| Crystal | Space group | Method | Volume per atom [Å³/atom] |
|---|---|---|---|
| Pb3SnS4 | Cmmm | SOGGA | 24.8 |